Relaxed structures from a DFT study of Bi on As's site at the Ga core of the Frank partial of vacancy type in GaAs (F-43m)

They can include metastable forms and reference structures, such as a clean host or a free molecule. Learned potentials proposed many of the starting structures, and made any amorphous part.

The defect in the dipole's cell (As307BiGa308, charge +2), relaxed in r2SCAN:
616
Lattice="21.3215 -21.2769 -1.8854 20.0624 21.2769 1.9412 0 0 16.0337" pbc="T T T"
As 23.966 -11.883 0.049
Ga 26.284 -11.054 0.025
As 26.287 -8.595 0.03
Ga 28.54 -7.643 -0.01
As 33.067 -7.45 0.036
Ga 7.864 -6.639 0.043
As 28.509 -5.235 0.007
Ga 24.001 -4.558 0.033
As 7.914 -4.171 0.032
Ga 30.56 -3.907 0.017
As 35.281 -3.73 0.049
Ga 10.277 -3.618 -0.031
Ga 3.353 -2.956 0.03
As 24.064 -2.119 0.022
As 3.498 -0.473 0.042
As 37.716 -0.354 0.047
As 19.108 -18.343 0.091
Ga 21.496 -17.583 0.093
As 21.583 -15.121 0.072
Ga 23.939 -14.347 0.059
Ga 16.947 -14.107 0.077
As 16.998 -11.641 0.071
Ga 19.345 -10.957 0.065
Ga 12.432 -10.404 0.078
As 19.373 -8.506 0.064
As 12.444 -7.949 0.09
Ga 21.695 -7.765 0.052
Ga 14.815 -7.392 0.061
Ga 35.275 -6.256 0.05
As 21.7 -5.318 0.053
As 14.845 -4.96 0.063
Ga 17.192 -4.328 0.07
Ga 37.643 -2.848 0.054
As 17.244 -1.91 0.093
Ga 19.558 -1.17 0.07
Ga 12.701 -0.595 0.097
Ga 14.954 2.12 0.22
As 12.601 1.736 0.874
Ga 9.47 7.559 1.787
As 7.359 6.178 1.938
As 14.091 7.66 1.924
As 9.531 10.02 1.874
As 16.306 11.03 1.949
Ga 11.679 11.328 1.914
Ga 27.458 -14.299 2.033
As 27.471 -11.795 2.039
Ga 29.683 -10.635 2.013
As 29.751 -8.168 2.029
Ga 25.13 -7.804 2.038
Ga 31.874 -6.79 2.04
As 25.117 -5.356 2.043
Ga 27.378 -4.491 2.019
As 31.874 -4.25 2.037
As 4.505 -3.835 2.032
Ga 6.893 -3.167 2.034
Ga 34.063 -2.924 2.046
Bi 27.799 -1.85 2.029
Ga 22.994 -1.24 2.048
As 7.173 -0.654 2.023
As 34.084 -0.306 2.04
Ga 4.814 0.315 2.021
Ga 31.893 0.969 2.029
As 22.987 1.183 2.043
Ga 25.293 1.944 2.027
As 4.97 2.815 2.01
As 32.155 3.463 2.02
Ga 7.376 3.6 2.017
Ga 34.542 4.026 2.024
As 25.307 4.356 2.019
As 18.537 4.526 2.044
Ga 27.655 4.92 2.016
Ga 20.825 5.307 2.024
As 34.65 6.514 2.013
As 27.727 7.357 2.002
As 20.845 7.745 1.992
Ga 30.108 7.863 2.006
Ga 23.159 8.486 1.993
Ga 16.337 8.589 1.963
As 30.123 10.322 1.998
As 23.186 10.928 1.98
Ga 25.527 11.606 1.986
Ga 18.612 11.87 1.963
As 25.562 14.053 1.977
As 18.636 14.325 1.954
Ga 20.977 15.107 1.965
As 21.045 17.565 1.958
As 22.682 -18.409 2.102
Ga 17.942 -17.493 2.094
As 25.118 -15.152 2.066
As 18.062 -15.016 2.081
Ga 20.423 -14.287 2.078
As 20.472 -11.825 2.069
As 13.546 -11.337 2.071
Ga 22.807 -11.065 2.056
Ga 15.901 -10.72 2.075
As 22.824 -8.609 2.054
As 15.92 -8.269 2.076
As 8.958 -7.565 2.054
Ga 18.269 -7.627 2.069
Ga 11.31 -6.962 2.065
As 18.291 -5.189 2.075
As 11.324 -4.479 2.071
Ga 20.607 -4.457 2.061
Ga 13.734 -4.115 2.069
As 20.689 -2.021 2.064
As 13.705 -1.721 2.077
Ga 16.082 -1.073 2.084
Ga 38.956 0.455 2.051
As 16.258 1.319 2.096
Ga 18.523 2.097 2.063
Ga 13.992 5.264 2.127
As 11.571 4.741 2.537
As 12.746 1.497 3.388
As 10.849 6.878 3.663
Ga 12.893 8.278 3.906
As 12.891 10.715 3.923
As 15.147 14.254 3.942
As 17.503 17.6 3.947
As 19.971 20.876 3.948
Ga 26.271 -11.053 4.045
As 26.277 -8.591 4.047
As 12.447 -7.936 4.046
Ga 28.514 -7.606 4.037
As 33.073 -7.463 4.037
As 28.495 -5.208 4.046
As 35.281 -3.732 4.048
Ga 3.354 -2.96 4.028
As 3.503 -0.477 4
Ga 1.165 0.395 3.995
Ga 35.371 0.52 4.042
Ga 15.04 2.116 4.03
As 8.556 2.61 4.046
As 35.62 3.049 4.034
Ga 3.751 3.647 3.995
As 28.743 4.115 4.044
As 21.916 4.456 4.036
Ga 31.133 4.476 4.038
Ga 24.222 5.197 4.036
Ga 17.432 5.352 4.046
As 31.213 6.937 4.016
Ga 33.58 7.479 4.02
As 24.272 7.627 3.997
As 17.438 7.784 3.987
Ga 26.614 8.277 3.984
Ga 19.734 8.591 3.996
As 26.642 10.711 3.984
As 19.747 11.038 3.974
Ga 29.018 11.252 3.999
Ga 15.131 11.777 3.951
Ga 22.074 11.802 3.981
As 22.119 14.256 3.971
Ga 24.473 14.97 3.982
Ga 17.467 15.133 3.955
Ga 19.873 18.401 3.957
As 19.111 -18.344 4.102
Ga 21.498 -17.587 4.106
As 21.581 -15.124 4.085
Ga 23.937 -14.35 4.075
Ga 16.951 -14.106 4.084
As 23.958 -11.885 4.064
As 17.001 -11.642 4.077
Ga 19.348 -10.956 4.074
Ga 12.44 -10.392 4.061
As 19.375 -8.505 4.072
Ga 21.698 -7.765 4.061
Ga 14.815 -7.372 4.086
Ga 7.858 -6.634 4.059
Ga 35.277 -6.258 4.056
As 21.703 -5.318 4.065
As 14.836 -4.935 4.096
Ga 24.005 -4.559 4.056
Ga 17.189 -4.325 4.08
As 7.9 -4.163 4.063
Ga 30.561 -3.904 4.055
Ga 37.643 -2.847 4.062
As 24.065 -2.119 4.072
As 17.245 -1.906 4.071
Ga 19.559 -1.164 4.058
Ga 12.708 -0.789 4.137
As 37.715 -0.352 4.054
Ga 8.247 0.108 4.147
As 30.575 0.514 4.074
As 26.399 1.188 4.067
As 19.563 1.265 4.094
Ga 21.86 2.023 4.053
As 15.17 4.51 4.089
Ga 10.268 -3.643 4.177
Ga 29.62 -1.677 4.223
Ga 26.283 -1.18 4.23
Ga 11.027 3.088 4.252
As 10.353 -1.225 4.815
Ga 28.629 1.826 4.819
Ga 9.557 7.315 5.786
As 9.598 9.867 5.829
As 7.347 6.14 5.9
As 13.993 7.53 5.94
Ga 11.679 11.306 5.922
Ga 27.492 -14.322 6.047
As 27.487 -11.814 6.036
Ga 29.716 -10.691 5.957
As 29.778 -8.213 6.009
Ga 31.892 -6.811 6.044
Ga 27.397 -4.398 6.046
As 4.469 -3.85 6.041
Ga 4.667 0.335 6.03
As 4.953 2.817 5.999
As 32.168 3.436 6.041
Ga 7.375 3.593 6.017
Ga 34.543 4.031 6.039
As 25.341 4.371 6.034
Ga 27.679 5.065 6.024
Ga 20.808 5.299 6.041
As 34.655 6.516 6.028
As 27.714 7.464 6.01
As 20.856 7.739 5.997
Ga 30.113 7.886 6.013
Ga 16.249 8.522 5.98
Ga 23.168 8.488 5.999
As 30.132 10.34 6.006
As 23.187 10.927 5.986
As 16.281 10.984 5.961
Ga 25.532 11.588 5.994
Ga 18.591 11.848 5.973
As 25.561 14.04 5.988
As 18.627 14.309 5.962
Ga 20.969 15.1 5.97
As 21.043 17.56 5.961
As 22.694 -18.408 6.114
Ga 17.944 -17.489 6.103
As 25.136 -15.154 6.075
As 18.063 -15.01 6.091
Ga 20.423 -14.281 6.087
As 20.476 -11.817 6.079
As 13.537 -11.312 6.079
Ga 22.809 -11.051 6.067
Ga 15.901 -10.731 6.081
As 22.834 -8.592 6.066
As 15.922 -8.286 6.079
Ga 25.142 -7.777 6.051
As 8.972 -7.57 6.061
Ga 18.267 -7.631 6.078
Ga 11.359 -7.091 6.078
As 25.142 -5.322 6.061
As 18.286 -5.196 6.081
As 11.41 -4.664 6.085
Ga 20.599 -4.463 6.07
As 31.903 -4.286 6.053
Ga 13.745 -4.01 6.103
Ga 6.835 -3.167 6.064
Ga 34.083 -2.944 6.057
As 20.643 -2.028 6.08
As 27.745 -1.96 6.086
As 13.856 -1.567 6.145
Ga 22.947 -1.255 6.073
Ga 16.205 -1.03 6.091
As 6.925 -0.639 6.084
As 34.14 -0.329 6.055
Ga 38.967 0.453 6.06
Ga 31.97 0.908 6.061
As 22.946 1.173 6.055
As 16.056 1.373 6.137
Ga 25.216 1.948 6.053
Ga 18.387 2.113 6.081
As 18.508 4.538 6.07
Ga 13.894 5.078 6.074
As 12.109 3.432 6.385
As 10.382 -1.19 7.343
Ga 28.627 1.835 7.288
As 10.705 6.857 7.843
Ga 12.825 8.2 7.936
As 12.873 10.667 7.932
As 15.142 14.247 7.949
Ga 26.286 -11.051 8.044
As 26.289 -8.591 8.049
Ga 28.537 -7.632 8.021
As 28.512 -5.219 8.036
As 7.914 -4.17 8.049
Ga 30.559 -3.897 8.045
Ga 10.278 -3.618 7.986
Ga 3.354 -2.957 8.046
Ga 8.333 0.204 7.964
Ga 1.165 0.397 8.035
As 30.549 0.504 8.046
As 26.406 1.17 8.035
As 8.586 2.817 8.045
As 35.626 3.048 8.041
Ga 3.771 3.647 8.005
As 28.743 4.133 8.014
As 21.921 4.457 8.042
Ga 31.133 4.495 8.024
Ga 24.22 5.21 8.019
As 31.213 6.951 8.02
Ga 33.578 7.499 8.026
As 24.268 7.637 8.013
As 17.446 7.784 7.981
Ga 26.612 8.279 8.03
Ga 19.74 8.59 7.991
As 26.639 10.711 8.01
As 19.748 11.035 7.979
Ga 29.012 11.252 8.009
Ga 15.11 11.761 7.956
Ga 22.072 11.799 7.987
As 22.11 14.251 7.978
Ga 24.46 14.96 7.986
Ga 17.465 15.13 7.962
As 17.505 17.601 7.954
Ga 19.88 18.403 7.964
As 19.998 20.879 7.956
As 19.112 -18.342 8.108
Ga 21.498 -17.582 8.11
As 21.585 -15.12 8.09
Ga 23.941 -14.344 8.076
Ga 16.952 -14.101 8.095
As 23.968 -11.88 8.067
As 17.002 -11.636 8.089
Ga 19.348 -10.952 8.083
Ga 12.433 -10.4 8.096
As 19.377 -8.501 8.082
As 12.445 -7.946 8.108
Ga 21.699 -7.759 8.071
As 33.077 -7.461 8.053
Ga 14.815 -7.39 8.078
Ga 7.864 -6.638 8.06
Ga 35.28 -6.258 8.068
As 21.704 -5.312 8.073
As 14.845 -4.959 8.08
Ga 24.003 -4.546 8.062
Ga 17.191 -4.327 8.088
As 35.286 -3.732 8.068
Ga 37.647 -2.848 8.072
As 24.107 -2.11 8.059
As 17.238 -1.909 8.113
Ga 29.559 -1.694 8.1
Ga 19.549 -1.167 8.094
Ga 26.366 -1.208 8.078
Ga 12.7 -0.595 8.113
As 3.499 -0.473 8.059
As 37.72 -0.354 8.067
Ga 35.377 0.518 8.064
As 19.565 1.262 8.056
Ga 21.86 2.023 8.057
As 15.112 4.526 8.117
Ga 17.387 5.355 8.078
Ga 14.954 2.121 8.236
Ga 10.728 4.348 8.161
As 12.601 1.736 8.889
Ga 9.471 7.556 9.804
As 14.091 7.659 9.939
As 9.534 10.014 9.893
Ga 11.684 11.321 9.931
Ga 29.685 -10.638 10.029
As 29.763 -8.172 10.044
Ga 27.406 -4.407 10.039
As 4.505 -3.835 10.049
As 27.736 -1.969 10.046
As 7.174 -0.655 10.04
Ga 4.814 0.314 10.037
Ga 31.894 1.004 10.046
Ga 25.291 1.966 10.044
As 4.97 2.815 10.027
As 32.166 3.486 10.038
Ga 7.376 3.6 10.034
Ga 34.552 4.037 10.041
As 25.303 4.372 10.036
Ga 27.65 4.936 10.034
Ga 20.82 5.311 10.042
As 7.359 6.176 9.954
As 34.656 6.522 10.03
As 27.726 7.369 10.02
As 20.843 7.749 10.009
Ga 30.106 7.875 10.024
Ga 23.155 8.495 10.01
Ga 16.337 8.589 9.979
As 30.124 10.33 10.016
As 23.185 10.934 9.997
As 16.307 11.03 9.965
Ga 25.527 11.609 10.004
Ga 18.613 11.87 9.98
As 25.562 14.054 9.993
As 18.637 14.325 9.97
Ga 20.977 15.107 9.981
As 21.045 17.565 9.974
As 22.683 -18.409 10.119
Ga 17.947 -17.49 10.11
As 25.119 -15.152 10.083
As 18.066 -15.012 10.098
Ga 20.427 -14.281 10.095
Ga 27.459 -14.299 10.05
As 20.479 -11.817 10.086
As 27.473 -11.796 10.055
As 13.548 -11.333 10.088
Ga 22.814 -11.052 10.073
Ga 15.902 -10.716 10.092
As 22.838 -8.593 10.071
As 15.921 -8.266 10.093
Ga 25.146 -7.778 10.055
As 8.958 -7.563 10.072
Ga 18.27 -7.624 10.086
Ga 11.309 -6.961 10.082
Ga 31.891 -6.796 10.056
As 25.147 -5.324 10.059
As 18.292 -5.187 10.092
As 11.323 -4.478 10.088
Ga 20.605 -4.454 10.078
As 31.89 -4.273 10.054
Ga 13.733 -4.115 10.086
Ga 6.893 -3.167 10.051
Ga 34.064 -2.926 10.062
As 20.688 -2.018 10.082
As 13.701 -1.721 10.095
Ga 22.994 -1.243 10.065
Ga 16.074 -1.071 10.102
As 34.078 -0.299 10.057
Ga 38.962 0.456 10.068
As 22.988 1.183 10.061
As 16.254 1.32 10.114
Ga 18.519 2.101 10.08
As 18.534 4.529 10.062
Ga 13.992 5.263 10.143
As 11.572 4.738 10.552
As 12.745 1.496 11.405
As 10.852 6.873 11.679
Ga 12.895 8.274 11.924
As 12.895 10.71 11.94
Ga 28.512 -7.599 12.038
Ga 3.354 -2.96 12.045
Ga 29.556 -1.693 11.994
Ga 26.368 -1.215 12.022
As 3.504 -0.477 12.017
Ga 1.167 0.395 12.013
As 30.55 0.502 12.047
Ga 35.377 0.52 12.05
Ga 15.037 2.117 12.048
As 35.626 3.051 12.047
Ga 3.751 3.647 12.012
Ga 31.132 4.494 12.047
Ga 24.214 5.211 12.047
As 31.214 6.949 12.031
Ga 33.581 7.485 12.036
As 24.269 7.637 12.012
As 17.437 7.785 12.005
Ga 26.612 8.282 12.002
Ga 19.733 8.592 12.015
As 26.642 10.715 12.002
As 19.747 11.039 11.992
Ga 29.017 11.255 12.017
Ga 15.134 11.775 11.969
Ga 22.073 11.803 12
As 15.151 14.252 11.959
As 22.119 14.257 11.989
Ga 24.473 14.97 11.999
Ga 17.47 15.132 11.972
As 17.507 17.599 11.964
Ga 19.876 18.4 11.974
As 19.975 20.876 11.965
As 19.111 -18.344 12.119
Ga 21.498 -17.586 12.124
As 21.582 -15.123 12.102
Ga 23.937 -14.349 12.091
Ga 16.951 -14.105 12.1
As 23.959 -11.883 12.08
As 17.002 -11.641 12.093
Ga 26.272 -11.051 12.059
Ga 19.349 -10.953 12.09
Ga 12.439 -10.391 12.077
As 26.28 -8.589 12.061
As 19.378 -8.503 12.088
As 12.447 -7.936 12.063
Ga 21.701 -7.761 12.076
As 33.082 -7.472 12.054
Ga 14.813 -7.371 12.103
Ga 7.857 -6.634 12.076
Ga 35.281 -6.259 12.072
As 21.708 -5.314 12.078
As 28.499 -5.198 12.051
As 14.836 -4.934 12.114
Ga 24.007 -4.549 12.062
Ga 17.187 -4.324 12.096
As 7.899 -4.163 12.081
Ga 30.557 -3.896 12.059
As 35.286 -3.733 12.062
Ga 37.646 -2.847 12.078
As 24.109 -2.114 12.069
As 17.239 -1.905 12.085
Ga 19.549 -1.161 12.068
As 37.719 -0.352 12.068
As 26.406 1.163 12.051
As 19.558 1.268 12.109
Ga 21.855 2.025 12.064
As 8.555 2.609 12.062
As 28.744 4.125 12.054
As 15.168 4.511 12.106
As 21.912 4.458 12.052
Ga 17.43 5.353 12.065
Ga 10.267 -3.642 12.195
Ga 12.706 -0.788 12.155
Ga 8.247 0.108 12.165
Ga 11.027 3.088 12.269
As 10.352 -1.225 12.834
Ga 28.626 1.833 12.796
Ga 9.559 7.31 13.801
As 9.601 9.86 13.843
As 7.348 6.138 13.917
Ga 11.683 11.299 13.94
Ga 29.716 -10.692 13.966
As 29.777 -8.215 14.009
Ga 31.89 -6.811 14.05
As 27.745 -1.964 14.019
Ga 4.666 0.335 14.047
Ga 31.97 0.908 14.034
Ga 25.215 1.948 14.03
As 4.953 2.817 14.016
As 32.168 3.435 14.034
Ga 7.375 3.592 14.034
Ga 34.542 4.031 14.048
As 25.34 4.368 14.032
Ga 27.677 5.065 14.036
As 34.655 6.516 14.043
As 13.994 7.529 13.959
As 27.713 7.462 14.026
As 20.856 7.739 14.015
Ga 30.111 7.887 14.031
Ga 16.25 8.522 13.999
Ga 23.167 8.487 14.019
As 30.132 10.34 14.024
As 23.187 10.926 14.006
As 16.282 10.984 13.98
Ga 25.532 11.588 14.012
Ga 18.591 11.848 13.992
As 25.561 14.04 14.007
As 18.627 14.309 13.981
Ga 20.969 15.099 13.989
As 21.044 17.56 13.979
As 22.693 -18.409 14.131
Ga 17.94 -17.49 14.119
As 25.136 -15.154 14.091
As 18.061 -15.012 14.107
Ga 20.421 -14.282 14.103
Ga 27.492 -14.322 14.063
As 20.475 -11.818 14.095
As 27.486 -11.815 14.05
As 13.535 -11.316 14.095
Ga 22.809 -11.052 14.083
Ga 15.899 -10.733 14.097
As 22.834 -8.593 14.081
As 15.92 -8.288 14.095
Ga 25.142 -7.778 14.066
As 8.972 -7.572 14.078
Ga 18.266 -7.632 14.093
Ga 11.358 -7.092 14.095
As 25.142 -5.324 14.066
As 18.285 -5.197 14.096
As 11.409 -4.665 14.102
Ga 20.599 -4.464 14.081
Ga 27.398 -4.401 14.056
As 31.901 -4.283 14.052
Ga 13.745 -4.01 14.12
As 4.469 -3.85 14.058
Ga 6.835 -3.167 14.082
Ga 34.083 -2.943 14.066
As 20.643 -2.029 14.079
Ga 22.947 -1.256 14.054
Ga 16.204 -1.03 14.108
As 6.925 -0.639 14.101
As 34.141 -0.329 14.059
Ga 38.967 0.454 14.075
As 22.945 1.171 14.062
Ga 18.385 2.113 14.098
As 18.507 4.539 14.088
Ga 13.894 5.079 14.093
Ga 20.807 5.298 14.058
As 13.855 -1.567 14.162
As 16.055 1.372 14.154
As 12.11 3.432 14.401
Ga 28.627 1.826 15.266
As 10.382 -1.189 15.362
Ga 29.62 -1.678 15.873
Ga 26.279 -1.177 15.869
As 10.705 6.856 15.861
Ga 8.333 0.204 15.981
As 30.573 0.514 16.02
As 26.398 1.189 16.019
Ga 3.77 3.646 16.021
As 28.741 4.119 16.022
Ga 31.132 4.478 16.033
Ga 24.227 5.195 16.031
As 31.212 6.938 16.034
Ga 33.575 7.494 16.041
As 24.27 7.625 16.029
As 17.446 7.783 16
Ga 12.824 8.2 15.955
Ga 26.612 8.274 16.047
Ga 19.74 8.588 16.009
As 12.872 10.668 15.953
As 26.639 10.707 16.028
As 19.748 11.034 15.997
Ga 29.012 11.25 16.026
Ga 15.11 11.762 15.974
Ga 22.072 11.797 16.006
As 15.141 14.247 15.969
As 22.11 14.249 15.996
Ga 24.459 14.959 16.004
Ga 17.464 15.131 15.98
As 17.505 17.601 15.972
Ga 19.88 18.404 15.981
As 19.998 20.88 15.973
Ga 1.163 0.397 16.052
Ga 35.372 0.519 16.073
As 19.568 1.26 16.071
Ga 21.863 2.02 16.067
As 8.586 2.817 16.062
As 35.62 3.047 16.054
As 15.112 4.524 16.135
As 21.923 4.453 16.056
Ga 17.387 5.354 16.097
Ga 10.729 4.347 16.178
